compound  symmetry  system  functional  remark  result
clean m-ZrO₂(001)  -  etch step CF3I(g) → CF3 (on 1 O and 1 Zr) + I (on 2 Zr), with the surface's O-Zr formed (CF3I breaking its C-I bond), surface unit cell of 1.07 nm²  transition-state theory on ωB97M-V//r2SCAN+rVV10  not checked against measurements; the surface is metastable, as it has a lower form  base-10 logarithm of the forward rate per unoccupied site in s⁻¹, from the gas at 1 Torr, 25 °C -22.0; base-10 logarithm of the forward rate per unoccupied site in s⁻¹, from the gas at 1 Torr, 250 °C -12.1; base-10 logarithm of the forward rate per unoccupied site in s⁻¹, from the gas at 1 Torr, 600 °C -6.7; log10 of the rate constant (s⁻¹) from the adsorbed state at 25 °C -21.5; log10 of the rate constant (s⁻¹) from the adsorbed state at 250 °C -6.9; log10 of the rate constant (s⁻¹) from the adsorbed state at 600 °C 0.8
IrO2  P42/mnm  Zn migration by the interstitial mechanism  optB86b-vdW on r2SCAN geometries  not checked against measurements; a structure wasn't relaxed in its final electronic state  migration barrier Em (∥ [001]) 0.15 eV; migration barrier in all three dimensions 2.18 eV; transition-state solution energy of Zn, highest saddle, vs. elemental bulk Zn 2.31 eV
non-crystalline Si₄O₅N₂  -  reaction Si-N + HBr → Si-Br + H-N of one molecule with one Si-N bond, single representative site, d(Si–N) = 1.73 Å, attacked Si coordination: 3 O + 1 N, leaving N coordination: 3 Si, ∠Si–N–Si = 111° and 117° to the breaking bond  PBE0-D3(BJ) on r2SCAN+rVV10 geometries  the same calculation in r2SCAN+rVV10 missed its lab check on reaction energies; a learned potential made the glass; the attacked bond doesn't fully break  ΔE_rxn (vs. free molecule + empty glass, negative = favourable) 1.71 eV
amorphous multicomponent oxide with In, Ga and Zn cations in a mole ratio of 2:1:3  -  Ga atom (with a share of the trapped electrons; neighbours O at 1.88, 2.00, 2.08 and 2.13 Å; nearest metal In at 2.86 Å; 1.88 Å from the defect) at an O vacancy holding one H (charge -1; as H on metal; the missing O was bonded to 2 In and 1 Ga; nearest metals In at 1.9 Å, Ga at 1.9 Å, In at 2.4 Å, Zn at 2.6 Å and Zn at 3.3 Å)  LAK on r2SCAN geometries  such values missed their lab check; a learned potential made the glass; it may ionize in a larger cell; metals trap two of the electrons, and in HSE06 such forms are almost never as stable as charge +1; the sign means little, as η is near 1  quadrupole interaction constant C_Q of the ⁷¹Ga nucleus -14.2 MHz; electric-field-gradient (EFG) asymmetry η 0.93
F interstitial in a monoclinic HfO₂(010) stack sandwiched between TiN(001) electrodes, with 7.5 more O atoms per nm²  -  within the electrode, d = 2.4 Å from interface 1, 9.4×10¹³ cm^-2  GGA-PBEsol  one site in one model; the defect moves or rebonds away from this site; includes a wider rearrangement of the stack; not checked against measurements  formation energy at the Fermi energy of the electrode, using the F₂ molecule as the chemical potential reference -1.25 eV
silicon (100) surface in the 2×1 reconstruction with one hydrogen atom at each end of every dimer  -  etch step (*Si)2(*SiH)SiF + HF(g) + H2O(g) → (*Si)(*SiH)SiF2 + *SiH + H2O(g) (HF breaking the Si-Si back bond, with H2O as the proton's relay; doped with As; As in place of a subsurface Si, two bonds from the site), 1.18 nm² supercell  r2SCAN+rVV10  not checked against measurements; a state is metallic, and so sensitive to the k-mesh; for very heavy doping, and the dopant's effect is uncertain by about 0.1 eV  ΣE(isolated products) − ΣE(isolated reactants) -0.76 eV; reaction energy from separated reactants to adsorbed products -1.19 eV; desorption energy of the gas-phase product 0.43 eV
amorphous SiO₂ with 4.1 OH/nm²  -  band of the torsion of OH bonded to Si (mixed with the motion of the slab's own bonds; skeletal bend at Si bonded to four O; one mode per cell) at the reacting site before the step O-H* + (O)2Hf(NEtMe)2* → (O)3Hf(NEtMe)* + HNEtMe (earlier: Hf(NEtMe)4 binds at O-H and loses NEtMe as HNEtMe, then the grafted group loses NEtMe as HNEtMe to another O-H), 1.5 nm² supercell  GGA-PBEsol  not checked against measurements; one small patch, and a learned potential made the glass; less sure, as it couples to atoms that were held; rough, from few k-points  IR intensity per cell summed over both in-plane directions 180 km/mol
polar orthorhombic (Pca21) Hf0.25Zr0.75O2 with Ti on 6.25% of the cation sites  -  stress-free, one quasi-random Zr23Hf7Ti2O64 cell, single domain, axis 1 the long one and 3 along the polarization as counted from fluorite  GGA-PBEsol  not checked against measurements  C44 81 GPa; C55 77 GPa; C66 119 GPa
reaction Mo(CH2CHCH2)(Cp)* → Mo(Cp)* + CH2CHCH2* on Mo(110)  -  -  harmonic transition-state theory on r2SCAN+rVV10//rev-vdW-DF2  the same calculation in rev-vdW-DF2 missed its lab check on barriers; an adsorbate's ring lies on the surface, and has nearly left its metal  log10 of the site-normalized backward rate constant in s⁻¹ at unit coverages, 300 °C 5.2
substitutional H on an O site in amorphous indium germanium oxide (In/Ge = 5/1)  -  averaged over sites  r2SCAN meta-GGA  a learned potential made the glass; not checked against measurements; leaves out levels buried in the valence band, so may be too shallow; some of its traps are shallow in r2SCAN, and may ionise in a larger cell  filled Kohn-Sham defect level relative to the conduction band minimum, charge -1 -0.11 eV
gas-phase adduct of Nb(NH₂)F₄ with NH₃ preceding protonolysis to Nb(NH₂)₂F₃ and HF  -  spin-zero state  ωB97X-D3(BJ)  -  S_rel (298 K, 1 bar, separated reactants as zero) -133.7 J/(mol K); Hirshfeld fragment charge (first reactant) -0.24 e
pristine (110) facet of GaP  -  reaction Zn(C2H5)2(g) → ZnC2H5* + C2H5* (dissociative adsorption; ZnC2H5 goes to the P atom and C2H5 to the Ga atom) at two bonded surface atoms (bare Ga and bare P), 1.25 nm² surface cell  r2SCAN+rVV10  -  equilibrium length of the product's newly created Zn-P bond 2.26 Å; equilibrium length of the product's newly created C-Ga bond 1.99 Å
amorphous SiC:H dielectric whose H atomic fraction is 42% (represented by Si₄₀C₄₄H₆₀)  -  reaction Si-H + CH3OH → Si-OCH3 + H2 of one molecule with one Si-H bond, at one 1.5 Å bond picked for a low transition state and for a low product, with the attacked Si bonded to 1 H and 3 C, and the leaving H to 1 Si  transition-state theory on r2SCAN+rVV10  not checked against measurements; the glass is a bond-switching model; no tunnelling or back reaction  log10(A/s⁻¹) at 900 °C (ZPE term included in A) 13.2
amorphous multicomponent oxide with In, Ga and Zn cations in a mole ratio of 3:2:1  -  H atom (neighbours Ga at 1.63 Å (which has 4 O), In at 1.84 Å (4 O); nearest O at 2.34 and 2.35 Å) at an O vacancy with one H 3.1 Å away (charge 0; as H on metal; the missing O was bonded to 2 In and 2 Ga; the metals nearest to the vacant site are Zn at 2.2 Å, In at 2.2 Å, In at 2.3 Å, In at 2.5 Å and Ga at 3.6 Å)  r2SCAN meta-GGA  a learned potential made the glass; it may ionize in a larger cell; this form is never the stable one in HSE06  integrated s spin density within the atom's PAW sphere 0.008 electrons
bare CoSi2(111), ending in a Si-Co-Si trilayer  -  ordered monolayer of the carboxylic acid C19H38O2 (R-COOH → RCOO* + ½ H2, R = octadecyl), coverage 4.1 molecules nm⁻², 2 per surface cell  r2SCAN+rVV10 on rev-vdW-DF2 geometries  not checked against measurements  energy of reaction per attached molecule starting from the unfunctionalised substrate and the gas (negative if downhill) -2.89 eV; bare-substrate work function 5.34 eV
amorphous InGaZnO4 with 6.9 OH per nm²  -  band of the O-H stretch of OH bonded to Ga (the lower in wavenumber of 2 such; one mode per cell) at the reacting site after the step O-GaMe2* + H2O → O-GaMe(OH)* + CH4 (earlier: GaMe3 binds at O-H and loses Me as CH4), 1.2 nm² cell  r2SCAN+rVV10  not checked against measurements; one small patch, and a learned potential made the glass; the product may have lower forms  infrared intensity per cell for polarization perpendicular to the surface 8.0 km/mol
gaseous ZnCl2(CO)  -  name: carbonyldichlorozinc  binary-encounter-Bethe (BEB) theory on G0W0 levels//ωB97X-D3(BJ)  not checked against measurements  ionization rate constant Kiz for Maxwellian electrons at Te = 2 eV 2e-16 m³/s; ionization rate constant Kiz for Maxwellian electrons at Te = 3 eV 2e-15 m³/s; ionization rate constant Kiz for Maxwellian electrons at Te = 5 eV 1.4e-14 m³/s; ionization rate constant Kiz for Maxwellian electrons at Te = 10 eV 7.9e-14 m³/s
amorphous InZnO_x (In/Zn = 1/3)  -  O atom (neighbours Zn at 1.90 Å (which has 4 O), Zn at 1.92 Å (4 O), Zn at 2.01 Å (4 O), Zn at 2.06 Å (5 O)), no defects, quench #5, broadening = 1 eV, energy calibrated to expt. ZnO peak  LAK with a full core hole on r2SCAN geometries  not checked against measurements; a learned potential made the glass  O K-edge XAS peak cross-section (1st of 3 peaks) 1.23 Mb; σ_abs at O K-edge peak 2 of 3 0.56 Mb; absolute height of the 3rd of 3 oxygen K-edge absorption peaks 0.48 Mb
the reactant complex of the gas-phase ligand exchange ReF6 + Al(C2H5)3 → Re(C2H5)F5 + Al(C2H5)2F  -  doublet  PBE0-D3(BJ)//ωB97X-D3(BJ)  not checked against measurements; strong spin-orbit coupling is left out  H_rel (298 K, separated reactants as zero) -34.1 kJ/mol
polar orthorhombic (Pca21) HfO₂ with La on 12.5% of the cation sites and Mo on 6.25% of the cation sites  -  zero pressure, one Hf₂₆La₄Mo₂O₆₄ SQS  r2SCAN meta-GGA  not checked against measurements; uncertain, as one strain is very soft  BH 157 GPa; polycrystalline shear modulus in the Hill approximation 80 GPa
amorphous multicomponent oxide with In, Ga and Zn cations in a mole ratio of 1:3:2  -  O atom (bonded to 2 Ga and 1 Zn; 3.43 Å from the defect) at an O vacancy (charge +2; the missing O was bonded to 1 In, 1 Ga and 2 Zn; nearest metals Ga at 1.9 Å, Zn at 2.3 Å, Zn at 2.3 Å, In at 2.8 Å and Zn at 3.4 Å)  r2SCAN meta-GGA  not checked against measurements; a learned potential made the glass; without the cell's charged background, about 0.2 eV higher per unit of positive charge; with the core hole its sign may differ  O 1s binding energy shift without final-state effects, relative to the O average in the defect-free film 0.32 eV; initial-state ΔBE(O 1s) vs. the same atom without the defect 0.08 eV
the gas-phase reaction CH2CNCCH → CH2CN + CHC  -  -  CCSD(T)//PBE0-D3(BJ)  not checked against measurements  heat of reaction, ΔH, at 298 K 338.4 kJ/mol
GB diffusion of Zn in the Σ5 (310)[001] symmetric tilt GB of fcc Rh  -  -  r2SCAN meta-GGA  this method missed its lab check; may depend on the cell's width  Em(Zn_i) along [1-30], interstitial or interstitialcy 0.86 eV
a parallel bilayer of MgBr2 on SnSe2 in AbC BcA stacking  -  sites lettered from the bottom, anions in capitals, strained to a common lattice  rev-vdW-DF2  not checked against measurements  vacuum-aligned VBM (upper-side vacuum) -6.033 eV; E_CBM w.r.t. the vacuum above the top surface -5.356 eV
interstitial O in the near-interface region of the Al₂SiO₅/GaN(0001) system  -  0.0 Å into the amorphous Al2SiO5 from interface 2, the N face, (000-1), of GaN against Al2SiO5, bonded to 1 Al + 3 Ga at charge +2, bonded to 1 Ga + 2 Si at charge -2, Fermi level at the VBM of GaN, against O2 molecules  r2SCAN meta-GGA  one site in one model; not checked against measurements  defect formation energy E_f for q = 0 -0.31 eV; defect formation energy E_f for q = -1 1.83 eV; defect formation energy E_f for q = -2 3.64 eV
the reaction CHCHCHCCCH* → CHCHCHCC* + CH* on Si-terminated hexagonal MoSi2(10-11)  -  -  RPBE//rev-vdW-DF2  not checked against measurements  energy of reaction with all species adsorbed separately 0.00 eV
short-circuited Mo(110)/ZrO₂(001)/Mo(110) capacitor with a polar Pca2_1 film  -  8 cation planes thick, bcc Mo strained to fit the film, abrupt single-domain model, polarization counted from cubic fluorite, with 1/2 N added for each outermost cation at its top interface, polarized away from the top interface  PBEsol on r2SCAN+rVV10 geometries  not checked against measurements  out-of-plane electric field in the film (negative when opposite to the polarization) -0.3 MV/cm
wurtzite InN  P63mc  Se on N's site, with the pure elements as reservoirs  HSE06 hybrid DFT  an unsure finite-size correction; not checked against measurements  ΔHf (EF = E_VBM + Eg/2) -1.47 eV; equilibrium charge state for a mid-gap Fermi level 1 e; formation energy at the VBM for charge state +1 -1.81 eV
Hf₀.₅Zr₀.₅O₂ with the tetragonal P42/nmc structure  -  epitaxial constraint: polar phase (011), biaxial strain -2%, orientation of lowest energy for this phase, 1 SQS, Hf₁₆Zr₁₆O₆₄  HSE06 on r2SCAN+rVV10 geometries  not checked against measurements  highest occupied energy level vs. that of the ferroelectric Pca2_1 film, aligned on the anions -0.15 eV; conduction band minimum relative to that of the polar Pca21 film (aligned at the anions) 0.02 eV
bare Co(0001)  -  band of the antisymmetric Mo-Cl stretch of Cl bonded to Co and Mo (one mode per cell) at the reacting site after the step MoOCl4 → MoOCl3* + Cl*, 0.8 nm² cell  rev-vdW-DF2  the product may have lower forms  mean bond length ⟨r⟩ of the stretching bonds 2.366 Å
amorphous GaZnO_x (Ga/Zn = 1/5)  -  Zn atom (bonded to 4 O; 2.30 Å from the defect) at an O vacancy (charge 0; the missing O was bonded to 1 Ga and 3 Zn; nearest metals Ga at 1.4 Å, Zn at 1.7 Å, Zn at 2.0 Å, Zn at 2.3 Å and Zn at 3.4 Å)  r2SCAN meta-GGA  such values missed their lab check; a learned potential made the glass; the sign means little, as η is near 1  ⁶⁷Zn C_Q 21.5 MHz; electric-field-gradient (EFG) asymmetry η 0.96
atomic S adsorbate on the RuAl (110) facet terminated by both Al and Ru  -  1.3 S atoms per nm², energetically preferred site  rev-vdW-DF2  this method missed its lab check on pure metals  energy of adsorption per S atom from H₂S gas with release of H₂ gas (negative for an exothermic process) -2.25 eV